Calculated properties

r²SCAN+rVV10 predicts that the etch step (*Si)3SiH + H2O(g) + NH3(g) → (*Si)3Si(OH) + H2(g) + NH3(g) (H2O replacing H, with NH3 as the proton's relay) on Si(111) with one H bonded to every outermost Si atom (1.15 nm² cell) (remark: not checked against measurements) has a co-adsorption energy of both molecules before reaction (negative if bound) of -0.55 eV, a reaction energy (from the separated reactants to the separated products) of -0.61 eV, a reaction energy (from the separated reactants to the adsorbed products, before desorption) of -0.81 eV and a desorption energy of both gaseous products of 0.21 eV.

rev-vdW-DF2//r²SCAN+rVV10 gives the etch step (*CH2)(*O)2SiF + HF(g) + HF(g) → (*CH2)(*O)SiF2 + *OH + HF(g) (HF breaking the Si-O back bond, with a second HF as the proton's relay; CH2 in place of one of the site's O neighbours) on α-cristobalite SiO2(101) with 4.9 single silanols per nm² (1.63 nm² cell) (remark: not checked against measurements) a co-adsorption energy of both molecules before reaction (negative if bound) of -1.29 eV, a reaction energy (from the separated reactants to the separated products) of 0.19 eV, a reaction energy (from the separated reactants to the separated products, at the best site found) of -0.33 eV and a reaction energy (from the separated reactants to the adsorbed products, before desorption) of -0.32 eV.